First-principles data

Crystal	Space group	System	Theory	Remark	Result
O interstitial near the amorphous Al2O3/amorphous SiO2 interface	-	3.4 Å into the amorphous Al2O3 from interface 1, bonded to 1 O + 1 Si at charge +1, bonded to 2 Si at charge -2, Fermi level at the VBM of amorphous Al2O3, against O2 molecules	HISS	one site in one model; its depth differs with its charge; not checked against measurements	formation energy, charge state +1 -0.33 eV; formation energy, charge state -1 4.49 eV
the reaction HCOOH* → CHOH* + O* on Mo(321) precovered with 1.8 acac per nm²	-	1.67 nm² cell, acac: acetylacetonate	RPBE//rev-vdW-DF2	the layer has a lower arrangement that the search missed; the clean surface's cell may differ in width	E_TS(covered) − E_TS(clean), both relative to the gas phase 0.30 eV
h-BN	P63/mmc	O on N's site next to a vacancy of B, at the measured lattice, charge 0, C2v symmetry, atom: the defect's O, with 2 B as neighbours	RPBE	-	Einstein wavenumber ν̃_E in the stiffest direction with the remaining atoms held fixed 919 cm^-1
amorphous In-Ga-Zn-O (In:Ga:Zn = 1:4:1)	-	Ga atom (bonded to 4 O; to 5 O without the defect; 2.39 Å from the defect) at an O vacancy holding two H (charge +2; as one H on metal and a hydroxyl; the missing O was bonded to 3 Ga and 1 Zn; nearest metals Ga at 1.8 Å, Ga at 2.0 Å, Ga at 2.4 Å, Zn at 2.7 Å and Ga at 3.5 Å)	r2SCAN	such values missed their lab check; a learned potential made the glass	nuclear quadrupole coupling constant C_Q of ⁷¹Ga 11.0 MHz; η_Q 0.24
Ge(111) terminated with one H per outermost Ge atom	-	etch step (*Ge)3Ge(OCH3) + HCl(g) → (*Ge)2GeCl(OCH3) + *GeH (HCl breaking the Ge-Ge back bond), in-plane supercell area: 1.25 nm2	HSE06-D3(BJ)//r²SCAN+rVV10	not checked against measurements	energy of adsorption before the reaction step (negative if bound) -0.47 eV; reaction energy ΔE_r from the isolated reactants to the product 0.24 eV
Ga atom occupying an Cu site in amorphous Cu50Zr50	-	averaged over the different sites	RPBE on r²SCAN geometries	not checked against measurements; a learned potential made the glass; only 1 site gave a value; sites were chosen for an easy hop of the host's atom	impurity–vacancy binding energy with a neighboring V_Cu (positive values mean attraction) 0.03 eV
the reaction Ru(C6H6)(chd)(g) + 6 NH3(g) → Ru(s) + C6H6(g) + 6 HCN(g) + 10 H2(g)	-	chd: 1,3-cyclohexadiene	optB88-vdW//rev-vdW-DF2	this method missed its lab check, putting depositions too far uphill	electronic reaction energy ΔE_r 11.13 eV; Gibbs free energy of reaction at 200 °C and 1 bar partial pressure of each gas 2.32 eV; Gibbs free energy of reaction at 300 °C and 1 bar partial pressure of each gas 0.96 eV; Gibbs free energy of reaction at 400 °C and 1 bar partial pressure of each gas -0.42 eV
non-crystalline In-Zn oxide of metal composition In:Zn = 5:1	-	In atom (bonded to 5 O; 2.80 Å from the defect) at interstitial H (charge -1; as a hydroxyl; nearest metals Zn at 2.5 Å, Zn at 2.6 Å, In at 2.7 Å, In at 2.7 Å and In at 2.8 Å)	LAK on r²SCAN geometries	such values missed their lab check, which had only other elements; a learned potential made the glass; it may ionize in a larger cell; metals trap two of the electrons, and in HSE06 such forms are almost never as stable as charge +1	indium-115 quadrupolar coupling C_Q -302 MHz